B diffusing interstitially in nickel monosilicide (NiSi) [Pnma] (along [001], the slowest diffusion direction) was studied in RPBE + harmonic transition-state theory on rescaled r2SCAN geometries and vibrations (remark: not checked against measurements; the barrier for three-dimensional diffusion is at rougher settings; one hop wasn't confirmed by a DFT saddle, so a barrier may be higher; most of the impurity would be trapped at vacancies, so a measured diffusivity would be lower), where its base-10 logarithm of the diffusivity D (m²/s) at 100 °C equals -19.3, its base-10 logarithm of the diffusivity D (m²/s) at 400 °C equals -13.5, its base-10 logarithm of the diffusivity D (m²/s) at 800 °C equals -10.8, its diffusion Ea (local Arrhenius slope, 400 °C) equals 0.97 eV and its log₁₀[D₀/(m² s⁻¹)] at 400 °C equals -6.2.
Within r2SCAN + harmonic transition-state theory, an additional O atom in a-Ru72B28 (mean of per-cell values, not corrected for tunneling) (remark: not checked against measurements; a most stable site has a host atom moved to another place, and a lower one may have been missed; an unconverged hop may be higher; leaves out a cell with no converged saddle; for H in metallic glasses such barriers are mostly above the measured ones; a learned potential made the glass; may be off by several orders of magnitude) is found to have a decimal logarithm of diffusivity D in m²·s⁻¹ at T = 25 °C of -36.4, a decimal logarithm of diffusivity D in m²·s⁻¹ at T = 100 °C of -30.5 and a decimal logarithm of diffusivity D in m²·s⁻¹ at T = 400 °C of -20.0.
an additional O atom in a-Ta50N32O18 (mean of per-cell values, not corrected for tunneling) was studied in r2SCAN + harmonic transition-state theory (remark: not checked against measurements; the glass itself settled at a site, which makes this unsure; a most stable site has a host atom moved to another place, and a lower one may have been missed; the chain of hops may not join up in DFT; exchange with the host's own atoms wasn't searched, and may be easier; for H in metallic glasses such barriers are mostly above the measured ones; a learned potential made the glass; may be off by several orders of magnitude), where its decimal logarithm of diffusivity D in m²·s⁻¹ at T = 25 °C equals -48.2 and its decimal logarithm of diffusivity D in m²·s⁻¹ at T = 100 °C equals -39.8.
Within PBEsol + harmonic transition-state theory on rescaled r2SCAN geometries and vibrations, an additional B atom in a-Ti37Al27C36 (mean of per-cell values, not corrected for tunneling) (remark: not checked against measurements; a most stable site has a host atom moved to another place, and a lower one may have been missed; for H in metallic glasses such barriers are mostly above the measured ones; a learned potential made the glass; may be off by several orders of magnitude) is found to have a decimal logarithm of diffusivity D in m²·s⁻¹ at T = 25 °C of -47.5, a decimal logarithm of diffusivity D in m²·s⁻¹ at T = 100 °C of -39.3 and a decimal logarithm of diffusivity D in m²·s⁻¹ at T = 400 °C of -24.6.
Within RPBE + harmonic transition-state theory on rescaled r2SCAN geometries and vibrations, O diffusing interstitially in dimolybdenum carbide (Mo2C) [Pbcn] (along [100], the slowest diffusion direction) (remark: not checked against measurements; the lowest interstitial has a host atom off its site, which may take a high barrier to reach; in the undisturbed crystal it would dissolve less, bind to vacancies more strongly and perhaps move faster; most of the impurity would be trapped at vacancies, so a measured diffusivity would be lower; reaching this path from the most stable site may cost more) is found to have a base-10 logarithm of the diffusivity D (m²/s) at 100 °C of -32.3, a base-10 logarithm of the diffusivity D (m²/s) at 400 °C of -20.7, a base-10 logarithm of the diffusivity D (m²/s) at 800 °C of -15.3, a diffusion Ea (local Arrhenius slope, 400 °C) of 1.93 eV and a log₁₀[D₀/(m² s⁻¹)] at 400 °C of -6.2.
I diffusing interstitially in rhodium aluminide (RhAl) [Pm-3m] was studied in RPBE + harmonic transition-state theory on rescaled r2SCAN geometries and vibrations (remark: not checked against measurements; the small cell strains the interstitial, raising its energy; the small cell strains the saddle, raising its energy; most of the impurity would be trapped at vacancies, so a measured diffusivity would be lower), where its base-10 logarithm of the diffusivity D (m²/s) at 100 °C equals -16.0, its base-10 logarithm of the diffusivity D (m²/s) at 400 °C equals -12.1, its base-10 logarithm of the diffusivity D (m²/s) at 800 °C equals -10.2, its diffusion Ea (local Arrhenius slope, 400 °C) equals 0.65 eV and its log₁₀[D₀/(m² s⁻¹)] at 400 °C equals -7.2.
Within PBEsol + harmonic transition-state theory on rescaled r2SCAN geometries and vibrations, Ar diffusing interstitially in ditantalum nitride (Ta2N) [P-31m] (direction of maximum diffusivity, which lies in the (001) plane) (remark: not checked against measurements; the lowest interstitial has a host atom off its site, which may take a high barrier to reach; in the undisturbed crystal it would dissolve less, bind to vacancies more strongly and perhaps move faster; the small cell strains the saddle, raising its energy; most of the impurity would be trapped at vacancies, so a measured diffusivity would be lower) is found to have a base-10 logarithm of the diffusivity D (m²/s) at 100 °C of -16.1, a base-10 logarithm of the diffusivity D (m²/s) at 400 °C of -12.1, a base-10 logarithm of the diffusivity D (m²/s) at 800 °C of -10.3, a diffusion Ea (local Arrhenius slope, 400 °C) of 0.66 eV and a log₁₀[D₀/(m² s⁻¹)] at 400 °C of -7.2.
an additional N atom in a-Ta50C25N25 (mean of per-cell values, not corrected for tunneling) was studied in r2SCAN + harmonic transition-state theory (remark: not checked against measurements; a most stable site has a host atom moved to another place, and a lower one may have been missed; a cell of the glass isn't fully settled; the settled glass's own saddles weren't calculated, which makes the barrier unsure; leaves out a cell with no converged saddle; exchange with the host's own atoms wasn't searched, and may be easier; for H in metallic glasses such barriers are mostly above the measured ones; a learned potential made the glass; may be off by several orders of magnitude), where its decimal logarithm of diffusivity D in m²·s⁻¹ at T = 25 °C equals -63.6, its decimal logarithm of diffusivity D in m²·s⁻¹ at T = 100 °C equals -52.1 and its decimal logarithm of diffusivity D in m²·s⁻¹ at T = 400 °C equals -31.8.
Within RPBE + harmonic transition-state theory on rescaled r2SCAN geometries and vibrations, He diffusing interstitially in titanium disilicide (TiSi2) [Cmcm] (along [010], the slowest diffusion direction) (remark: not checked against measurements; the barrier within one plane is at rougher settings; most of the impurity would be trapped at vacancies, so a measured diffusivity would be lower; reaching this path from the most stable site may cost more) is found to have a base-10 logarithm of the diffusivity D (m²/s) at 100 °C of -25.7, a base-10 logarithm of the diffusivity D (m²/s) at 400 °C of -16.2, a base-10 logarithm of the diffusivity D (m²/s) at 800 °C of -11.8, a diffusion Ea (local Arrhenius slope, 400 °C) of 1.59 eV and a log₁₀[D₀/(m² s⁻¹)] at 400 °C of -4.3.
Within PBEsol + harmonic transition-state theory on rescaled r2SCAN geometries and vibrations, an extra F atom in amorphous W36Si14N50 (mean over cells, no tunneling) (remark: not checked against measurements; the glass itself settled at a site, which makes this unsure; a most stable site has a host atom moved to another place, and a lower one may have been missed; a cell of the glass isn't fully settled; the settled glass's own saddles weren't calculated, which makes the barrier unsure; an unconverged hop may be higher; for H in metallic glasses such barriers are mostly above the measured ones; a learned potential made the glass; may be off by several orders of magnitude) is found to have a decimal logarithm of diffusivity D in m²·s⁻¹ at T = 25 °C of -62.9, a decimal logarithm of diffusivity D in m²·s⁻¹ at T = 100 °C of -51.6 and a decimal logarithm of diffusivity D in m²·s⁻¹ at T = 400 °C of -31.6.
Within RPBE + harmonic transition-state theory on rescaled r2SCAN geometries and vibrations, Cl migration by the interstitial mechanism in TiAlN2 [I41/amd] (at rest Cl takes a site of N and pushes that atom out, in the fastest direction, within the (001) plane) (remark: not checked against measurements; the small cell strains the interstitial, raising its energy; the small cell strains the saddle, raising its energy; a lower path may have been missed; most of the impurity would be trapped at vacancies, so a measured diffusivity would be lower) is found to have a base-10 logarithm of the diffusivity D (m²/s) at 100 °C of -51.1, a base-10 logarithm of the diffusivity D (m²/s) at 400 °C of -31.7, a base-10 logarithm of the diffusivity D (m²/s) at 800 °C of -22.7, a diffusion Ea (local Arrhenius slope, 400 °C) of 3.22 eV and a log₁₀[D₀/(m² s⁻¹)] at 400 °C of -7.5.
Ar migration by the interstitial mechanism in AuAl2 [Fm-3m] (on the way Ar takes a site of Al and pushes that atom out) was studied in r2SCAN+rVV10 + harmonic transition-state theory on rescaled r2SCAN geometries and vibrations (remark: not checked against measurements; one saddle of the network is mostly a move of host atoms, with an assumed prefactor; most of the impurity would be trapped at vacancies, so a measured diffusivity would be lower), where its base-10 logarithm of the diffusivity D (m²/s) at 100 °C equals -11.4, its base-10 logarithm of the diffusivity D (m²/s) at 400 °C equals -8.8, its base-10 logarithm of the diffusivity D (m²/s) at 800 °C equals -7.7, its diffusion Ea (local Arrhenius slope, 400 °C) equals 0.41 eV and its log₁₀[D₀/(m² s⁻¹)] at 400 °C equals -5.7.